Calculated properties

| compound | symmetry | method | remark | enthalpy of formation [eV/atom] |
|---|---|---|---|---|
| Au7Al | I4/mmm | revTPSS | doubtful: it includes the strain energy of another functional's geometry | -0.12 |
| Sr3CaO4 | Cmmm | DFT (PBEsol) | - | -2.87 |
| Sn4SO7 | R3 | MACE-MPA-0 (machine-learned potential) | - | -1.42 |
| Ir2Pt2Cu3 | C2/m | optPBE-vdW | doubtful: it includes the strain energy of another functional's geometry | 0.05 |
| IrCuS4 | Cmmm | hybrid DFT (HSE06) | doubtful: it relaxed to a cell whose proportions differ from the given one's by over 8% | 0.13 |
| NiTlSe | C2/m | hybrid DFT (HSE06) | doubtful: it includes the strain energy of another functional's geometry | -0.31 |
| TiB3 | R-3m | DFT (r2SCAN) | - | -0.59 |
| Cu2NCl | P-6m2 | DFT (PBEsol) | - | 0.47 |